Calculated properties

1. La2YTl3Se6 [C2/m, monoclinic]: M06-SX (remark: doubtful: it includes the strain energy of another functional's geometry) energy relative to the composition-weighted average of LaTlSe2 and YTlSe2 in their R-3m forms 5.693 meV atom⁻¹